DFT results

With DFT (PBEsol), we obtain for BaPbNb2O6 (space group P4mm) a density of 7.751 g/cm^3, a ⟨d_NN⟩ of 2.176 Å, a length of lattice vector a of 5.753 Å, a lattice parameter c of 4.054 Å and a ⟨d⟩ from the Nb site to its 6 NNs of 2.032 Å.
Calculations on NbNBr (space group Pmn21) with r2SCAN+D3(BJ) yield a density of 4.852 g/cm^3, a ⟨d_NN⟩ of 2.130 Å, a length of lattice vector a of 3.241 Å, a lattice constant b of 7.959 Å, a lattice parameter c of 4.958 Å and a ⟨d⟩ from the Br site to its 2 NNs of 2.657 Å.
With rev-vdW-DF2, we obtain for SiSbCl (space group P3m1) a density of 4.049 g/cm^3, a ⟨d_NN⟩ of 2.716 Å, a length of lattice vector a of 3.984 Å, a lattice parameter c of 5.529 Å and a ⟨d⟩ from the Cl site to its 3 NNs of 2.958 Å.
Calculations on anatase-type ZrO2 with DFT (PBEsol) yield a density of 4.806 g/cm^3, a ⟨d_NN⟩ of 2.065 Å, a length of lattice vector a of 3.999 Å, a lattice parameter c of 10.65 Å and a minimum nearest-neighbour distance for Zr of 2.065 Å. Measurements on ZrO2 (monoclinic, P21/c) find a density of 5.83 g/cm³.
Calculations on inverse Heusler Mn2CoAl (+0.8% biaxial strain parallel to (001)) with DFT (PBEsol) (remark: doubtful) yield a density of 7.166 g/cm^3, a ⟨d_NN⟩ of 2.452 Å, a smallest first-neighbour distance of manganese of 2.452 Å, a maximum first-shell Mn–neighbour separation r_max of 2.452 Å and an out-of-plane strain normal to (001) of -0.734 %.
With DFT (PBEsol), we obtain for Y2AlP3 (space group P-6m2) a density of 4.032 g/cm^3, a ⟨d_NN⟩ of 2.709 Å, a length of lattice vector a of 3.797 Å, a lattice parameter c of 9.820 Å and a ⟨d⟩ from the Al site to its 6 NNs of 2.630 Å.
With DFT (PBEsol), we obtain for Fe2PtPd (space group Cmmm) a density of 12.92 g/cm^3, a ⟨d_NN⟩ of 2.648 Å, a length of lattice vector a of 5.356 Å, a lattice constant b of 7.409 Å, a lattice parameter c of 2.676 Å and a ⟨d⟩ from the Pd site to its 12 NNs of 2.658 Å.
With DFT (PBEsol), we obtain for tetrataenite (NiFe) a density of 8.812 g/cm^3, a ⟨d_NN⟩ of 2.476 Å, a length of lattice vector a of 2.476 Å, a lattice parameter c of 3.522 Å and a ⟨d⟩ from the Ni site to its 12 NNs of 2.481 Å. Measurements on it find a = 2.533, c = 3.582 Å (tetrataenite, X-ray diffraction). Measurements on NiFe (tetrataenite, P4/mmm) find a density of 8.28 g/cm³.
With DFT (PBEsol), we obtain for SrBaHf2O6 (space group P4/mmm) a density of 8.019 g/cm^3, a ⟨d_NN⟩ of 2.224 Å, a length of lattice vector a of 4.125 Å, a lattice parameter c of 8.249 Å and a ⟨d⟩ from the Ba site to its 12 NNs of 2.943 Å.
With DFT (PBE), we obtain for Ta3CrO8 (space group Immm) a density of 8.644 g/cm^3, a ⟨d_NN⟩ of 2.011 Å, a length of lattice vector a of 5.966 Å, a lattice constant b of 6.768 Å, a lattice parameter c of 6.878 Å and a ⟨d⟩ from the Ta site to its 6 NNs of 2.041 Å.
With DFT (PBEsol), we obtain for InBN2 (space group Cm) a density of 6.331 g/cm^3, a ⟨d_NN⟩ of 1.730 Å, a length of lattice vector a of 11.08 Å, a lattice constant b of 2.963 Å, a lattice parameter c of 5.471 Å and a lattice angle β of the conventional cell of 116.1 deg.
With DFT (PBE), we obtain for BaC8 (space group Fddd) a density of 3.459 g/cm^3, a ⟨d_NN⟩ of 1.611 Å, a length of lattice vector a of 4.993 Å and a lattice constant b of 8.652 Å.
Calculations on TaWRu2 (space group Pmmm) with DFT (PBE) yield a density of 15.16 g/cm^3, a ⟨d_NN⟩ of 2.748 Å, a length of lattice vector a of 2.926 Å, a lattice constant b of 3.658 Å, a lattice parameter c of 5.800 Å and a ⟨d⟩ from the W site to its 14 NNs of 2.921 Å.
With DFT (PBEsol), we obtain for InGaBi2 (space group P3m1) a density of 7.196 g/cm^3, a ⟨d_NN⟩ of 2.789 Å, a length of lattice vector a of 4.600 Å, a lattice parameter c of 7.587 Å and a ⟨d⟩ from the Bi site to its 4 NNs of 2.828 Å.
Calculations on KCdSb (space group P63mc) with DFT (PBEsol) yield a density of 3.943 g/cm^3, a ⟨d_NN⟩ of 3.020 Å, a length of lattice vector a of 4.795 Å, a lattice parameter c of 11.56 Å and a ⟨d⟩ from the Cd site to its 3 NNs of 2.782 Å.
With DFT (PBE), we obtain for KLaTi2O6 (space group Amm2) a density of 4.990 g/cm^3, a ⟨d_NN⟩ of 2.067 Å, a length of lattice vector a of 7.860 Å, a lattice constant b of 5.586 Å, a lattice parameter c of 5.605 Å and a ⟨d⟩ from the Ti site to its 6 NNs of 1.985 Å.